Crystal; Space group; System; Theory; Remark; Surface energy [J m-2]; experiment
AuPdZn2; Fm-3m; (110) surface, 8.8 Å film; PET-OMat-S (machine-learned potential); -; 0.8; -
fcc Ti; -; (111)-oriented surface, slab thickness = 9.5 Å; MEAM (force field); -; 2.0; Ti (phase not stated): mean surface energy = 1.69 J/m² (solid-vapor, at the melting point)
face-centered cubic Ni; -; (111)-oriented surface, slab thickness = 5.9 Å; EAM (force field); -; 1.4; Ni (Fm-3m): mean surface energy = 1.94 J/m² (at melting point, in vacuum, zero creep)
D022 NbAl3; -; (100)-oriented surface, slab thickness = 7.7 Å; r2SCAN meta-GGA; -; 2.2; -
K2NiF4-type Ba2ZrO4; -; (001)-oriented surface, slab thickness = 20.2 Å; DFT (PBEsol); -; 0.6; -
rhombohedral ordered Ga0.6Al0.4P; R3m; (11-20)-oriented surface, slab thickness = 5.8 Å; DFT (PBE); -; 0.9; -
α-LiGaO2; -; (11-20)-oriented surface, slab thickness = 7.2 Å; DFT (PBE); doubtful: it includes the strain energy of another functional's geometry; 1.5; -
hexagonal Fe3Sn; P6_3/mmc; (0001)-oriented surface, slab thickness = 6.4 Å; DFT (PBEsol); -; 1.7; -
orthorhombic HfWO4; Cmmm; (010)-oriented surface, slab thickness = 3.5 Å; CHGNet 0.3.0 (machine-learned potential); -; 1.1; -
PbGe; F-43m; (110) surface, 11.4 Å film; optB88-vdW; doubtful: it includes the strain energy of another functional's geometry; 0.6; -
tetragonal AgCoAl; I4mm; (110)-oriented surface, slab thickness = 6.1 Å; r2SCAN meta-GGA; -; 1.7; -
γ-CuI; F-43m; (110) surface, 10.5 Å film; optB88-vdW; -; 0.3; -
perovskite BaZrS3; Pnma; (001) surface, 10.4 Å film; DFT (PBE); doubtful: it includes the strain energy of another functional's geometry; 0.5; -
CdSnP2 chalcopyrite; -; (110)-oriented surface, slab thickness = 6.3 Å; DFT (PBEsol); -; 0.7; -
rhombohedral ordered Zn0.5Hg0.5Te; R3m; (11-20)-oriented surface, slab thickness = 4.5 Å; PBE+D3(BJ); doubtful: it includes the strain energy of another functional's geometry; 0.3; -
cubic MnCo; Pm-3m; (110)-oriented surface, slab thickness = 4.0 Å; MEAM (force field); -; 1.6; -